Computed values

With r2SCAN, we obtain for CuHg2AlS4 (I-4) a compression modulus of 71 GPa. With HSE06, we obtain for LaY3Sc4O12 (Pm) a calculated band gap of 6.1 eV. Calculations on B19 MoIr(100) surface with r2SCAN yield a vacuum work function of 4.8 eV. With RPA, on RPBE's structures, we obtain for hexagonal LuRu3B2(0001) surface (No. 191) (sites: 2) a CO adsorption energy (RPA) of -2.16 eV. Calculations on orthorhombic Tl2GeO3(100) surface (No. 36) with r2SCAN yield an E_surf of 0.1 J/m^2. Calculations on rhombohedral CsKSn2O3 (No. 166) with HSE06+D3 yield a formation energy of -1.5 eV/atom. With HSE06, we obtain for monoclinic Y4C7 (No. 14) a calculated band gap of 0.3 eV. Calculations on orthorhombic Ba8Sr8PbTi15O48(010) surface (No. 44) with r2SCAN (remark: perhaps lowered by a distortion) yield an E_surf of 1.5 J/m^2. With r²SCAN+rVV10, we obtain for orthorhombic Sc3P2 (No. 62) a compression modulus of 102 GPa. Calculations on Ba24Mn7GaO40 (I-4m2) with r²SCAN+U (remark: the magnetic order is undecided) yield a magnetic moment of 0.1 μB/atom. With r2SCAN, we obtain for orthorhombic Ni3Si4 (No. 62) a formation energy of -0.3 eV/atom. Calculations on chalcopyrite-type CuPN2(101) surface with r2SCAN (remark: may be polar) yield an E_surf of 1.8 J/m^2.